Computed values

DFT (PBE) run on rutile SnO₂, (001) in-plane biaxial strain of +1.5% finished: energy relative to the unstrained structure = 4.187 meV/atom, mean in-plane stress σ∥ (positive = tensile) = 3.671 GPa
PET-OMAD-S (machine-learned potential) run on Sc₅AlN₆ [C2/m], (001) in-plane biaxial strain of +0.8% finished: energy relative to the unstrained structure = 1.790 meV/atom, mean in-plane stress σ∥ (positive = tensile) = 3.322 GPa
PET-OMat-S+D3(BJ) (machine-learned potential) run on KLaO₂ [R3̄m], (101̄0) in-plane biaxial strain of +3.6% finished: energy relative to the unstrained structure = 18.36 meV/atom, mean in-plane stress σ∥ (positive = tensile) = 4.203 GPa
GFN1-xTB (tight binding) run on B20 CoSi [P213], +2% uniaxial strain along [001], other dimensions held finished: energy relative to the unstrained structure = 4.300 meV/atom, uniaxial stress (+ tensile, − compressive) = 5.748 GPa
DFT (PBE) run on Mg₄SnSiO₈ [F4̄3m], +3% (001) biaxial strain, out-of-plane dimension fixed finished: energy relative to the unstrained structure = 17.53 meV/atom, mean in-plane stress σ∥ (positive = tensile) = 8.421 GPa
PET-OMat-S (machine-learned potential) run on InAl₂GaSe₆, free-standing 2D crystal, ε_biax = +1.2% in plane finished: energy relative to the unstrained structure = 2.379 meV/atom, mean in-plane stress (σxx + σyy)/2 (negative in compression) = 1.101 N/m
SevenNet-0 (machine-learned potential) run on ordered W₀.₅Mo₀.₅O₃ [P2₁], (001) in-plane biaxial strain of +1% (remark: doubtful) finished: energy relative to the unstrained structure = 1.679 meV/atom, mean in-plane stress σ∥ (positive = tensile) = 1.949 GPa
PET-OMAD-S (machine-learned potential) run on Y₃AlO₆ [Cm], (001) in-plane biaxial strain of +1.2% finished: energy relative to the unstrained structure = 2.459 meV/atom, mean in-plane stress σ∥ (positive = tensile) = 1.248 GPa
GFN1-xTB (tight binding) run on ScTi₃N₄ [Pm3̄m], +2% (001) biaxial strain, out-of-plane dimension fixed finished: energy relative to the unstrained structure = 10.13 meV/atom, mean in-plane stress σ∥ (positive = tensile) = 7.281 GPa
PET-OMat-S (machine-learned potential) run on HfZrTiN3 [P3m1], +2.4% uniaxial strain along [11-20], other dimensions held finished: energy relative to the unstrained structure = 7.962 meV/atom, uniaxial stress (+ tensile, − compressive) = 9.293 GPa
DFT (PBEsol) run on NiAl₃ [R3̄m], (0001) in-plane biaxial strain of -1.5% (remark: doubtful) finished: energy relative to the unstrained structure = 3.940 meV/atom
DFT (PBE) run on ordered AlP₀.₂₅As₀.₇₅ [Amm2], (001) in-plane biaxial strain of -0.8% finished: energy relative to the unstrained structure = 1.091 meV/atom, mean in-plane stress σ∥ (positive = tensile) = -0.925 GPa